According to ωB97M-V/SMD//B3LYP-D4 with no outer waters, the [V(C2H5NO2)(OH)(H2O)4]2+ cation in aqueous media (octahedral, triplet, ligand bound by 1 carboxyl O, protonated at amine N; ligand, in any protonation state: glycinate) has an intrinsic atomic orbital charge on V of 1.47 e, an intrinsic atomic orbital charge on the glycinate ligand of 0.37 e, an intrinsic atomic orbital charge on the hydroxide ligand of -0.44 e, a mean intrinsic atomic orbital charge per water ligand of 0.15 e, an intrinsic atomic orbital charge on the most positive H of 0.444 e and a spin population on V of 2.00. At the PBEsol ΔSCF on r2SCAN+rVV10 geometries level, a B atom (in B2H6; bonded to 4 H) of reacted B2H6 (rearranged) on hydroxylated monoclinic HfO2(001), with 7.6 bridging OH per nm² (coverage 0.95 per nm²) (remark: not checked against measurements; other products may be lower) shows a core-level B 1s binding-energy shift (relative to B bonded to 4 H and B in gaseous B2H6) of -3.20 eV.